* Ti3In (I4/mmm), +1% uniaxial strain along [001]: r²SCAN average volume per atom 18.1 Å^3/atom
* YScIn2N4 (C2/m): LDA average volume per atom 12.4 Å^3/atom
* BaSrH3Br (C2/m): PET-OMat-S (machine-learned potential) average volume per atom 20.4 Å^3/atom
* Zr2TiPt (P4/mmm): GGA-PBEsol average volume per atom 18.6 Å^3/atom
* BaGeF4 (P4/mmm): MS1 average volume per atom 16.7 Å^3/atom
* NaCaAs (F-43m): LDA average volume per atom 26.1 Å^3/atom
* Sc3CuO6 (P-1), -1.5% biaxial strain in the (010) plane: r²SCAN average volume per atom 10.6 Å^3/atom
* RhPt3 (Pm-3m): TM average volume per atom 14.7 Å^3/atom
* Ga4P3As (Amm2): PET-MAD-S 1.6 (machine-learned potential) average volume per atom 20.8 Å^3/atom
* Ta5Al (Cmmm): PET-OMat-S (machine-learned potential) average volume per atom 17.9 Å^3/atom
* Cd2HgZnTe4 (Cm): PET-OMat-S (machine-learned potential) average volume per atom 34.7 Å^3/atom
* ZrPdIn5 (P4/mmm): PET-MAD-S 1.6 (machine-learned potential) average volume per atom 22.3 Å^3/atom
* AgCdBi (C2/m): GGA-PBEsol average volume per atom 24.3 Å^3/atom
* Mg5SeTe4 (I-4m2), -1% biaxial strain in the (001) plane: r²SCAN average volume per atom 31.9 Å^3/atom
* CaGaH5 (P21), +3% biaxial strain in the (001) plane: LDA average volume per atom 10.1 Å^3/atom
* Ba2TeCl2 (P-3m1): LDA average volume per atom 33.8 Å^3/atom